DFT results

crystal; case; method; remark; result
H interstitial near the interface of pseudomorphic Al₀.₂₅Ga₀.₇₅N with GaN(0001); 0.1 Å into the Al0.25Ga0.75N from interface 2, the N face, (000-1), of GaN against Al0.25Ga0.75N, bonded to 1 Ga + 1 N at charge +1, bonded to 1 Al + 2 Ga at charge -1; r²SCAN; "one site in one model; a metastable level in HSE06; the same calculation in HSE06 missed its lab check"; thermodynamic charge transition level ε(0/-1) referenced to the GaN valence band maximum 1.38 eV
H interstitial near the Al₂O₃/GaN(0001) interface; GaN side of interface 2, 5.1 Å in, N face (0001̄) against Al₂O₃, bonds to 1 N when q = +1, to 3 Ga when q = -1; r²SCAN; "one site in one model; a metastable level in HSE06; the same calculation in HSE06 missed its lab check"; thermodynamic charge transition level ε(0/-1) referenced to the GaN valence band maximum 1.42 eV
vacant O site near the interface of SiO₂ on both polar faces of GaN; a-SiO₂/GaN(0001) Ga-face, interface 1, 5.8 Å into the a-SiO₂, site bonded to 2 Si; r²SCAN; "one site in one model; one charge is only metastable; includes a wider rearrangement of the stack; not converged with the cell's size; the same calculation in HSE06 missed its lab check"; thermodynamic charge transition level ε(+2/+1) referenced to the GaN valence band maximum 2.48 eV
interstitial H near the interface of Si₃N₄ on the polar faces of GaN; inside the a-Si₃N₄ film, 1.8 Å from its boundary with nitrogen-face GaN(0001̄) (interface no. 2), bonding partners 1 N at net charge +1, 1 Si at net charge -1; r²SCAN; "one site in one model; one charge is only metastable; the H stays a proton, with its electrons on the stack's own atoms; the same calculation in HSE06 missed its lab check"; thermodynamic charge transition level ε(+1/0) referenced to the GaN valence band maximum 3.19 eV